rock-salt CrN, Ne_{i} center by r²SCAN => volume occupied by a single inserted Ne atom 16.4 Å^3, change in total cell magnetisation on addition of one neon atom 0.00 Bohr magnetons
Zr2TcIn (P4/mmm) by r²SCAN => G 61 GPa, elastic modulus (E) 158 GPa
defect chalcopyrite CdAl2Te4 by derived from HSE06, and from the study of doping limits (r2SCAN+rVV10, against HSE06's band edges) => width of the Fermi-level window between the doping limits 1.57 eV
BaAl(BO3)F2 (P63/m) by r²SCAN => bulk elastic modulus 79 GPa
NdIr2Zn9 (210) surface (I4_1/amd) by r²SCAN => surface energy γ 1.24 J m⁻²
ZrRh3B (100) surface (Pm-3m) by RPA, on RPBE's structures => CO adsorption energy E_ads calculated within the random-phase approximation (RPA) -1.73 eV
wurtzite GaAs, slab: large by r²SCAN => NH3 adsorption energy E_ads from the exchange-correlation functional used in this trial -1.02 eV
Cd4ZnTe5 (310) surface (I-4) by r²SCAN => surface energy γ 0.37 J m⁻²
B4C (Cm) by derived from a search for surface states (r2SCAN) (remark: may differ on a face or cut of like energy) => fraction of the bulk semilocal band gap retained at the surface 0.00 %
Fe7Al (I4/mmm) by r2SCAN+rVV10 => G 72 GPa, elastic modulus (E) 190 GPa
SrCaHf2O6 (Imm2) by r²SCAN => bulk elastic modulus 169 GPa
Co3PbSn5 (C2/m) by r²SCAN => maximum atomic magnetic moment μ_max 1.13 Bohr magnetons, magnetisation μ_0M 0.12 T, magnitude of the spin polarisation P at the Fermi energy 67 %, E(lowest non-FM order) − E(FM) 21 meV per magnetic atom